Compound & Symmetry & Case & Functional & Remark & Surface energy [J/m²] & experimental value \\
\hline
TaW₂ & Fmmm, orthorhombic & (111) slab & r2SCAN+rVV10 & - & 3.94 & - \\
coesite (SiO2) & C2/c & (010) surface & r2SCAN meta-GGA & may be polar & 2.57 & SiO2 (amorphous, fused silica): mean surface energy 0.3 J/m² (approximate, solid-vapour) \\
Sc₃Hf₂Sb₃ & P6₃/mcm, hexagonal & (101̄0) slab & r2SCAN+rVV10 & - & 1.38 & - \\
Ba2Sn3O8 & C2/m & (22-1) surface & r2SCAN meta-GGA & - & 0.87 & - \\
cubic lead scandium tantalate & - & (211) slab & r2SCAN meta-GGA & - & 1.02 & - \\
Zr₅Au₃ & P4/mmm, tetragonal & (110) slab & r2SCAN meta-GGA & - & 1.60 & - \\
Mn3FeAl4 & P4/mmm & (104) surface & r2SCAN meta-GGA & - & 1.56 & - \\
ScNi & Pm3̄m, cubic & (110) slab, no spin & r2SCAN meta-GGA & - & 1.45 & - \\
potassium tungstate (K₂WO₄) & C2/m, monoclinic & (100) slab & r2SCAN meta-GGA & - & 0.28 & - \\
Er₄CdS₂ & Cmcm, orthorhombic & (130) slab & r2SCAN meta-GGA & - & 0.92 & - \\
LuHgIn & P63mc & (10-12) surface & DFT (PBEsol) & - & 1.05 & - \\
GaSi₃C₃N & Pm, monoclinic & (010) slab & r2SCAN meta-GGA & may be polar & 2.82 & - \\